Calculated properties

Within r2SCAN meta-GGA, Ni-for-Al substitution at the Σ9 (221)[1-10] STGB of CsCl-type NiAl (one antisite atom per 0.74 nm², at an Al site 1.7 Å from the boundary plane) (remark: not checked against measurements) is found to have a segregation energy relative to a substitutional site in bulk NiAl (negative = favorable segregation) of -0.16 eV.